First-principles data

wurtzite-type ZnS with magnesium substituted on 16.7% of the cation sites, stress-free, single Zn40Mg8S48 special quasirandom structure, collective polarization reversal through the hexagonal-BN-like intermediate | LDA | ferroelectric polarization Ps along c, half of the total reversal 2P_s: 64.4 μC cm⁻²